Crystal	Space group	Method	Result
tetragonal dichromium boride	-	DFT (r2SCAN)	intraband plasma frequency 4.18 eV; v_F,rms 3.00 ×10⁵ m/s; bulk resistivity × electron mean free path 9.15 ×10⁻¹⁶ Ω m²; ħω_p,min 3.48 eV; max. plasma freq. 5.31 eV; resistivity scaling figure of merit ρλ for the best axis 5.56 ×10⁻¹⁶ Ω m²
Pd₁₄PtIn	#38	DFT (r2SCAN)	mean atomic volume 15 Å³/atom
Ti₅CrFe₄	#123	DFT (r2SCAN)	magnetisation μ_0M 0.13 T; spin polarisation at the Fermi level -52 %
Pd₇Cu₂	#12	DFT (r2SCAN)	slope of ln(magnetic moment) vs. ln(volume) 9.10; B 178 GPa
Ba2LaCu4O8	Cmmm	DFT (r2SCAN)	largest sphere-integrated spin magnetic moment 0.49 Bohr magnetons
Ti₅Nb₅Ge₆	#38	DFT (r2SCAN)	ΔE_f -0.6 eV per atom
Pr₂Co₂SiC	#71	DFT (r2SCAN)	electric field gradient V_zz at Co -5.37 ×10²¹ V/m²; η of the EFG at Co 0.61; absolute value of the nuclear quadrupole coupling constant of cobalt 54.6 MHz; highest NQR transition frequency for Co 11.2 MHz; electric field gradient V_zz at Si -4.63 ×10²¹ V/m²; η of the EFG at Si 0.81
Pd₃Ag₄Au₄	#38	DFT (r2SCAN)	color coordinate L* 79; CIE a* 1; CIE 1976 b* coordinate 4; CIELAB chroma 4